r2SCAN+D3(BJ) predicts that a sheet of Sb2Ge3O9 (space group P63/m) (1 layer) has an EA of 2.0 eV.